When the etch step (*O)SiF3 + FNO(g) → *ONO + SiF4(g) (FNO breaking the last Si-O back bond; once the site has reacted with 1 HF) on α-quartz SiO2(0001) surface with 9.7 F atoms/nm² (supercell cross-section 1.44 nm²) is calculated with transition-state theory on RPBE//r²SCAN+rVV10 (remark: r2SCAN+rVV10 missed its lab check on barriers; a lower path may exist), the log10(r/s⁻¹) for barrier crossing per vacant site from the gas at 1 Torr and 25 °C is -32.2, the log10(r/s⁻¹) for barrier crossing per vacant site from the gas at 1 Torr and 250 °C is -18.4 and the log10(r/s⁻¹) for barrier crossing per vacant site from the gas at 1 Torr and 600 °C is -10.8.

We ran PBE0-D3(BJ) on the gas-phase reaction TeMeF → TeMe + F (remark: spin-orbit coupling is treated only roughly) and found that its BDE_298 is 338.9 kJ/mol and its ΔrS(298 K, 1 bar) is 118 J/(mol K).

When an NbOI2-type monolayer of NbOI2 (at +2% biaxial strain, uniform polarization reversal at fixed lattice) is calculated with PBEsol (remark: not checked against measurements), the switching barrier is 30.12 meV per 8-atom cell.

When gaseous RuF2(CO)⁺ (quartet, cation of: carbonyldifluororuthenium) is calculated with ωB97X-D3(BJ), the q_Hirshfeld(Ru) is 1.02 e, the Hirshfeld partial charge on each fluorine atom is -0.17 e, the Hirshfeld charge on the CO ligand is 0.32 e, the Ru Hirshfeld spin population is 2.42, the Hirshfeld spin population on each F atom is 0.27 and the carbonyl ligand Hirshfeld spin population is 0.05.

When Ge substituting for Hf in ordered Hf0.5Zr0.5O2 (space group Cmmm, #65) is calculated with HSE06, the nearest-neighbour Ge–O distance, charge state +2 is 1.80 Å, the displacement of Ge from the lattice site in charge state +2 is 0.33 Å, the nearest-neighbour Ge–O distance, charge state 0 is 1.95 Å, the displacement of Ge from the lattice site in charge state 0 is 0.00 Å, the nearest-neighbour Ge–O distance, charge state -2 is 2.17 Å and the displacement of Ge from the lattice site in charge state -2 is 0.03 Å.

When the gas-phase dissociative electron attachment e⁻ + CH2FCH=CH2 → CH2FCCH2⁻ (as loosely held pieces) + H (parent molecule: 3-fluoropropene) is calculated with r²SCAN-D4//ωB97X-D3(BJ) (remark: not checked against measurements), the E_th (thermochemical, 0 K) is 2.34 eV.

When the reaction HCl(g) → HCl(surface, split or whole) on monoclinic HfO2(001) surface, aminated to give 3.8 bridging NH2 and 3.8 bridging OH per nm², onto which 5.7 HCl per nm² have been adsorbed (1.05 nm^2 surface supercell) is calculated with rev-vdW-DF2//r²SCAN+rVV10 (remark: not checked against measurements; a rebuilt layer, which a real surface needn't reach; the starting surface has a lower form), the cumulative average reaction energy up to this coverage, starting from zero is -1.34 eV and the mean ΔE_rxn from 3.8 nm⁻² up to this coverage is -0.66 eV.

We ran HSE06 on an O-vacancy defect near the SiO2–4H-SiC(1-100) interface (distance to interface 2 = 1.2 Å, in a-SiO2, Si coordination number 2) (remark: one site in one model; a metastable level; this method missed its lab check) and found that its E_t − E_v (+1/0), a-SiO2 is 2.53 eV and its (+1/0) charge transition level below the CBM of amorphous SiO2 is 4.94 eV.

When a vacancy of O in rhombohedral LaAlO3 (space group R-3c) (in its lowest form at each charge) is calculated with HSE06 (remark: rough, as the host's stress is far from linear; not checked against measurements), the relaxation volume in charge state +1 with the Fermi level at the valence band maximum is -0.7 Å^3 and the relaxation volume (charge state +1, electron reservoir at the CBM) is -2.1 Å^3.

When tetrakis(dimethylamido)hafnium adsorbed on a full inhibitor layer of (dimethylamino)trimethylsilane (bound by SiMe3(NMe2) → SiC5H14N* + ½ H2; 1.8 per nm²), less one molecule per cell, on clean (111) facet of Pt (simulation cell cross-section 1.67 nm²) is calculated with r²SCAN+rVV10 (remark: not checked against measurements), the E_ads of the molecule (negative = bound) is -3.42 eV.

We ran r²SCAN on the Σ41 (443)[1-10] symmetric tilt grain boundary in CsCl-type NiAl and found that its shortest aluminum-aluminum distance is 2.74 Å, its smallest distance between an aluminum atom and any nickel atom is 2.30 Å and its shortest nickel-nickel distance is 2.35 Å.

When the reaction Mo(N(CH3)2)4* + H* → Mo(N(CH3)2)3* + HN(CH3)2* on Mo(110) precovered with 11.4 H per nm² (cell cross-section 1.75 nm^2) is calculated with harmonic transition-state theory on optB88-vdW//rev-vdW-DF2 (remark: the same calculation in rev-vdW-DF2 missed its lab check on clean surfaces' barriers; may be too fast, as any rise to the separated fragments isn't counted), the log10 of the forward rate constant in site⁻¹ s⁻¹ at 200 °C and unit coverages is -2.3, the log10 of the forward rate constant in site⁻¹ s⁻¹ at 300 °C and unit coverages is 0.3 and the log10 of the forward rate constant in site⁻¹ s⁻¹ at 400 °C and unit coverages is 2.2.

We ran r²SCAN+rVV10 on the etch step *Al + *Br → AlBr(g) (the Al is an adatom, and takes Br from the terrace) on (110) RuAl with 1.0 Br nm⁻² on its terrace (1.00 nm^2 surface supercell) (remark: not checked against measurements; r2SCAN+rVV10's magnetism here may be an artefact) and found that its reaction energy including product desorption is 3.52 eV, its reaction energy to the adsorbed products, before desorption is 0.01 eV and its E_des of the gaseous product is 3.51 eV.

When wurtzite-type AlN with yttrium substituted on 16.7% of the cation sites ((0001)-oriented film at 0% biaxial strain, single Al40Y8N48 special quasirandom structure) is calculated with r²SCAN (remark: not checked against measurements), the low-frequency dielectric constant for E ⊥ c, clamped cell is 9.17 and the low-frequency dielectric constant for E ∥ c, clamped cell is 11.40.

When an O atom (bonded to 1 In, 1 Ga and 2 Zn; 3.44 Å from the defect) at interstitial H (charge -1; as a hydroxyl; nearest metals Zn at 2.6 Å, In at 2.8 Å, Ga at 2.9 Å, Ga at 2.9 Å and In at 3.1 Å) in low-density a-InGaZnO4 model with ρ = 5.53 g·cm⁻³ is calculated with LAK on r²SCAN geometries (remark: such values missed their lab check; a learned potential made the glass; it may ionize in a larger cell; metals trap two of the electrons, and in HSE06 such forms are almost never as stable as charge +1), the oxygen-17 quadrupolar coupling C_Q is -3.47 MHz.

We ran r²SCAN+rVV10 on a Zn atom (in C2H5Zn; bonded to C, and to 3 Si and 2 Co of the surface) of reacted ZnEt2 (split into C2H5Zn (on Co and Si) and C2H5 (on Si)) on adsorbate-free (111) surface of CoSi2 with Si/Co/Si as its top three atomic layers (surface coverage 0.91 nm⁻²) (remark: other products may be lower) and found that its r(Zn-C) is 1.98 Å, its shortest Zn–Si_surf bond distance is 2.53 Å, its d_max(Zn–Si) to the surface is 2.60 Å, its shortest Zn–Co_surf bond distance is 2.78 Å, its d_max(Zn–Co) to the surface is 2.87 Å and its perpendicular height above the outermost heavy atom of the adsorbate-free substrate is 1.3 Å.